crystal & system & functional & remark & result \\
\hline
near-interfacial V_O defect containing 2 added H atoms, a-La$_2$O$_3$ on a-SiO$_2$ & 0.5 Å into the a-La$_2$O$_3$ from interface 1 & r2SCAN & one site in one model; a nearby site is lower; a lower state of another sort isn't counted; includes a wider rearrangement of the stack; a lower structure may be missing; not checked against measurements & E$_{reaction}$ (passivation, H$_2$ reservoir) at E$_F$ = E$_{midgap}$ of amorphous La$_2$O$_3$, negative for exothermic -1.28 eV \\
C on N's site with added H near the interface of Al2O3 on GaN(0001) & Al$_2$O$_3$/GaN interface 1, gallium-polar (0001) orientation of the GaN, 4.1 Å into the GaN & HSE06 & one site in one model; not checked against measurements & passivation reaction energy relative to H$_2$ molecules, with the Fermi level at GaN midgap (negative if exothermic) -0.24 eV \\
Si vacancy with 2 added H atoms near the Si$_3$N$_4$/Si(001) interface & distance from interface 1 into the Si: 1.2 Å & r2SCAN & one site in one model; includes a wider rearrangement of the stack; the carrier is trapped on other atoms nearby; not checked against measurements & ΔE$_{pass}$ (molecular H$_2$ reference, E$_F$ at Si midgap, negative if exothermic) -1.68 eV \\
N on O's site with added H near the interface of amorphous Al2O3 on amorphous InGaZnO4 & 6.5 Å into the amorphous InGaZnO4 from interface 1 & r2SCAN & one site in one model; includes a wider rearrangement of the stack; an unsure charge correction; its depth differs with its charge; the passivant doesn't stay bonded at the defect; not checked against measurements & E$_{reaction}$ (passivation, H$_2$ reservoir) at E$_F$ = E$_{midgap}$ of amorphous InGaZnO$_4$, negative for exothermic -0.89 eV \\
As on Ga's site with added H near the interface of Al2O3 on cation-terminated In0.5Ga0.5As(001) & 9.3 Å inside In$_{0.5}$Ga$_{0.5}$As from interface 2, where its bottom cation-terminated (001) surface meets Al$_2$O$_3$ & HSE06 & one site in one model; the passivant doesn't stay bonded at the defect; not checked against measurements & passivation reaction energy relative to H$_2$ molecules, with the Fermi level at In$_{0.5}$Ga$_{0.5}$As midgap (negative if exothermic) 0.17 eV \\
B_Si–H complex near the Si(001)/Si$_4$O$_5$N$_2$ interface & distance from interface 1 into the Si: 1.1 Å & HISS & one site in one model; not checked against measurements & ΔE$_{pass}$ (molecular H$_2$ reference, E$_F$ at Si midgap, negative if exothermic) -1.02 eV \\
C on Si's site with added H near the interface of nitrided SiO2 on 4H-SiC(11-20) & 4H-SiC side, 2.3 Å from interface no. 1 & HSE06 & one site in one model; the passivant doesn't stay bonded at the defect; not checked against measurements & energy change on passivation with the atomic chemical potential set by H$_2$ molecules and the Fermi level at the center of the 4H-SiC bandgap (negative if energy is released) -0.25 eV \\
N on O's site with added H near the interface of amorphous Al2O3 on amorphous InGaZn4O7 & 0.3 Å into the amorphous Al2O3 from interface 1 & HSE06 & one site in one model; includes a wider rearrangement of the stack; not checked against measurements & E$_{reaction}$ (passivation, H$_2$ reservoir) at E$_F$ = E$_{midgap}$ of amorphous InGaZn$_4$O$_7$, negative for exothermic -2.21 eV \\